Simulation summary

## Heusler MnCo2Si in Fm-3m
DFT-r2SCAN results
shear modulus: 129 GPa
Young's modulus: 328 GPa

## Ir-Be-Al compound IrBe2Al in Fm-3m
DFT-r2SCAN results
shear modulus: 46.3 GPa
Young's modulus: 128 GPa

## Ni-Ga compound Ni7Ga9 in P-3m1
DFT-r2SCAN results
shear modulus: 63 GPa
Young's modulus: 166 GPa

## TaNiSi in Pnma
DFT-r2SCAN results
shear modulus: 108 GPa
Young's modulus: 281 GPa

## BaHI in P4/nmm
r²SCAN+rVV10 results
shear modulus: 17.8 GPa
Young's modulus: 44.5 GPa

## Zn2Mo3O8 (zinc molybdenum oxide) in P63mc
r²SCAN+U results
shear modulus: 75 GPa
Young's modulus: 199 GPa

## SrSbS2Cl in Pnma
r²SCAN+rVV10 results
shear modulus: 16.4 GPa
Young's modulus: 42.7 GPa

## pyrochlore NaSbO3
DFT-r2SCAN results
shear modulus: 83 GPa
Young's modulus: 204 GPa

## ZrPdSe2S2 in R-3m, non-spin-polarized
r²SCAN+rVV10 results
shear modulus: 21.6 GPa
Young's modulus: 54.4 GPa

## Nd3NbO7 (neodymium niobium oxide) in Cmc21
DFT-r2SCAN results
shear modulus: 70 GPa
Young's modulus: 178 GPa

## LuSF in R-3m
DFT-r2SCAN results
shear modulus: 43 GPa
Young's modulus: 111 GPa

## perovskite TiHgO3 in R-3c
DFT-r2SCAN results
shear modulus: 87 GPa
Young's modulus: 229 GPa

## tetragonal scheelite VBiO4
DFT-r2SCAN results
shear modulus: 46 GPa
Young's modulus: 124 GPa

## Tl2Ba3I8 (thallium barium iodide) in C2
r²SCAN+rVV10 results
shear modulus: 7.8 GPa
Young's modulus: 20.7 GPa

## KRbCl2F2 in I4mm
r²SCAN+rVV10 results
shear modulus: 10 GPa
Young's modulus: 26 GPa

## LaTaO4 in C2/c
DFT-r2SCAN results
shear modulus: 60 GPa
Young's modulus: 157 GPa

## Cr4AlB4 (chromium aluminum boride) in Immm
DFT-r2SCAN results
shear modulus: 219.4 GPa
Young's modulus: 519 GPa

## AlKSiS4 in I222
r²SCAN+rVV10 results
shear modulus: 15.2 GPa
Young's modulus: 37.3 GPa

## Ti2O3 (titanium oxide) in Pbcn
DFT-r2SCAN results
shear modulus: 78 GPa
Young's modulus: 209 GPa
measured: Ti2O3 (R-3c): shear modulus = 94.5 GPa

## SrCu4P2 (strontium copper phosphide) in R-3m
DFT-r2SCAN results
shear modulus: 31 GPa
Young's modulus: 84 GPa

## CoNbO4 (cobalt niobium oxide) in I41md
r²SCAN+U results
shear modulus: 111 GPa
Young's modulus: 288 GPa

## Nb2Co2GaSb in P-4m2
DFT-r2SCAN results
shear modulus: 94 GPa
Young's modulus: 240 GPa

## WBeB (tungsten beryllium boride) in P63/mmc
DFT-PBEsol results
shear modulus: 226 GPa
Young's modulus: 537 GPa

## L10 AlMn
DFT-r2SCAN results
shear modulus: 83 GPa
Young's modulus: 193 GPa

## Sr3H3I2Br in P4/nmm
r²SCAN+rVV10 results
shear modulus: 17.4 GPa
Young's modulus: 42.5 GPa

## LiBiO3 in R3c
DFT-r2SCAN results
shear modulus: 73 GPa
Young's modulus: 178 GPa

## Ba2NF in P-3m1
r²SCAN+rVV10 results
shear modulus: 23.2 GPa
Young's modulus: 61 GPa

## SrHfB2O6 in R-3
DFT-r2SCAN results
shear modulus: 51 GPa

## MnFeCoSi in F-43m
DFT-r2SCAN results
shear modulus: 132.5 GPa
Young's modulus: 335 GPa

## WNiSi (tungsten nickel silicide) in Cmcm
DFT-r2SCAN results
shear modulus: 156 GPa
Young's modulus: 398 GPa

## Cr2BaTlRbO8 in R3m
r²SCAN+rVV10 results
shear modulus: 16.4 GPa
Young's modulus: 43.9 GPa

## Cs3SbS4 in R3m
r²SCAN+rVV10 results
shear modulus: 9.4 GPa
Young's modulus: 23.7 GPa